- single Sc impurity on a lattice site in the uppermost plane of the stepped (101̄5) surface of Ru: RPBE on rescaled rev-vdW-DF2 geometries (remark: the same calculation in rev-vdW-DF2 missed its lab check on pure metals) E_f(Sc_Ru) with respect to solid Sc and Ru -1.87 eV, energy of segregation from the corresponding site 3.9 Å deep to this site (negative if favorable) -1.43 eV
- Sb-for-Ru substitution in amorphous Ru₃₇Ta₃₇N₂₆, avg. over sites: RPBE on r2SCAN geometries (remark: not checked against measurements; a learned potential made the glass; only 2 sites gave a value) substitution energy relative to bulk Sb and bulk Ru 0.59 eV
- single Ta_N substitution 4.8 Å below the N-terminated (101̄1) surface of ε-TaN, Ta displaced from the lattice site after relaxation: rev-vdW-DF2 (remark: this method missed its lab check on pure metals; metastable, as a structure with a displaced host atom lies over 1 eV lower) substitution energy E_sub, Ta on N site, μ_Ta = μ(bulk Ta), μ_N = μ(NH₃, gas) − 3/2 μ(H₂) 10.20 eV
- Ge-for-Ta substitution in amorphous Ta₇₅Si₂₅, avg. over sites: PBEsol on r2SCAN geometries (remark: not checked against measurements; a learned potential made the glass) substitution energy relative to bulk Ge and bulk Ta 0.20 eV
- Re-for-Ru substitution in amorphous Ru₃₇Ta₃₇N₂₆, avg. over sites: RPBE on r2SCAN geometries (remark: not checked against measurements; a learned potential made the glass; only 2 sites gave a value) substitution energy relative to bulk Re and bulk Ru 0.36 eV
- substitutional Rh at the Si site 3.3 Å below the Ni/Si-terminated NiSi(010) surface, b < a < c setting: RPBE on rescaled rev-vdW-DF2 geometries (remark: the same calculation in rev-vdW-DF2 missed its lab check on pure metals) E_f(Rh_Si) with respect to solid Rh and Si 0.85 eV, energy of segregation from the corresponding site 5.0 Å deep to this site (negative if favorable) -0.90 eV
- Hf-for-W substitution in amorphous W₃₆Si₁₄N₅₀, avg. over sites: DFT-r2SCAN (remark: not checked against measurements; a learned potential made the glass) substitution energy relative to bulk Hf and bulk W -2.32 eV
- In-for-Ir substitution in amorphous Ir₄₅Ta₅₅, avg. over sites: RPBE on r2SCAN geometries (remark: not checked against measurements; a learned potential made the glass; only 2 sites gave a value) substitution energy relative to bulk In and bulk Ir 1.73 eV
- Sc placed in a single Ti vacancy 1.3 Å below the γ-TiAl(110) surface with Al termination, indices in the basis of the four-atom cell's lattice vectors: r2SCAN+rVV10 on rescaled rev-vdW-DF2 geometries (remark: the same calculation in rev-vdW-DF2 missed its lab check on pure metals; the slab may have a lower magnetic state) E_f(Sc_Ti) with respect to solid Sc and Ti 0.12 eV, energy of segregation from the corresponding site 4.2 Å deep to this site (negative if favorable) -0.20 eV
- substitutional Nb at the Mo site 1.7 Å below the Si-terminated (101̄1) surface of hexagonal MoSi₂: rev-vdW-DF2 (remark: this method missed its lab check on pure metals) E_f(Nb_Mo) with respect to solid Nb and Mo -0.35 eV, energy of segregation from the corresponding site 4.6 Å deep to this site (negative if favorable) -0.16 eV
- Ir in place of one W atom 5.1 Å below the Si-terminated tetragonal WSi2(112) surface: r2SCAN+rVV10 on rescaled rev-vdW-DF2 geometries (remark: the same calculation in rev-vdW-DF2 missed its lab check on pure metals) E_f(Ir_W) with respect to solid Ir and W 0.10 eV
- substitutional Sc on one Al site 2.9 Å below the Al-terminated NiAl(100) surface: r2SCAN+rVV10 on rescaled rev-vdW-DF2 geometries (remark: the same calculation in rev-vdW-DF2 missed its lab check on pure metals; the clean slab may be magnetic) E_f(Sc_Al) with respect to solid Sc and Al 0.53 eV
- Y-for-Ru substitution in amorphous Ru₈₀P₂₀, avg. over sites: PBEsol on r2SCAN geometries (remark: not checked against measurements; a learned potential made the glass) substitution energy relative to bulk Y and bulk Ru -0.54 eV
- La-for-W substitution in amorphous W₄N, avg. over sites: RPBE on r2SCAN geometries (remark: not checked against measurements; a learned potential made the glass) substitution energy relative to bulk La and bulk W 2.72 eV
- W(100) slab with a single Sc-for-W substitution at 1.5 Å depth: r2SCAN+rVV10 on rescaled rev-vdW-DF2 geometries (remark: the same calculation in rev-vdW-DF2 missed its lab check on pure metals) E_f(Sc_W) with respect to solid Sc and W 0.65 eV, energy of segregation from the corresponding site 4.6 Å deep to this site (negative if favorable) -0.16 eV
- Sn in place of one Ru atom 2.1 Å below the Al/Ru-terminated RuAl(110) surface: rev-vdW-DF2 (remark: this method missed its lab check on pure metals) substitution energy referenced to solid α-Sn and solid Ru 0.79 eV, energy of segregation from the corresponding site 4.2 Å deep to this site (negative if favorable) -0.60 eV